DFT results

MACE-MPA-0+D3(BJ) (machine-learned potential) run on KYZr2O6 (potassium yttrium zirconium oxide) (Amm2) finished: lowest optical phonon at the zone centre (negative if imaginary) = -67.97 cm⁻¹
SevenNet-l3i5 (machine-learned potential) run on intermetallic Co4AgCu3 (I4/mmm), +2.4% uniaxial strain parallel to [001] finished: energy relative to the unstrained cell = 2.994 meV/atom, uniaxial stress, positive in tension = 3.343 GPa
PET-OMat-S (machine-learned potential) run on intermetallic Sc2V2PtCu (P4/mmm) finished: shear modulus (Hill average) = 32.79 GPa, Young's modulus (Hill average) = 88.34 GPa, elastic constant C11 = 116.5 GPa, elastic constant C12 = 80.29 GPa, elastic constant C13 = 90.04 GPa, elastic constant C33 = 112.8 GPa
MACE-MPA-0 (machine-learned potential) run on RuCu4Al10 (R-3m), +1.6% biaxial strain in the (0001) plane finished: volume = 17 Å³/atom
PBE run on Hf2GeSiO8 (C2) (remark: without LO-TO splitting) finished: highest zone-center phonon frequency = 1050 cm-1
PBEsol run on BaPbZr2O6 (barium lead zirconium oxide) (Pmm2) finished: volume = 15 Å³/atom
r2SCAN run on Al4Cl7 (aluminum chloride) (R-3m), under an applied pressure of 4 GPa finished: mean electron effective mass = 1.09 m_e
PBE+D3(BJ) run on PbSnBr6 (R3) finished: hole mass (harmonic mean over directions) = 1.564 m_e, shear modulus (Hill average) = 5.43 GPa, Young's modulus (Hill average) = 14.10 GPa, elastic constant C11 = 21.61 GPa, elastic constant C12 = 11.30 GPa
EAM (force field) run on intermetallic WMoAl4 (F222) (remark: doubtful: it relaxed to a cell whose proportions differ from the given one's by over 8%) finished: shear modulus (Hill average) = 25.63 GPa, Young's modulus (Hill average) = 72.44 GPa
PBE run on intermetallic AuAgPb6 (R-3m) finished: density of states within about 0.2 eV of the Fermi level = 0.452 states/eV per atom
PET-OMat-S+D3(BJ) (machine-learned potential) run on WMoS4 (tungsten molybdenum sulfide) (R3m), (0001)-plane biaxial strain: +1% finished: volume = 18 Å³/atom
PBEsol run on FeSi-type RuGe finished: volume = 14 Å³/atom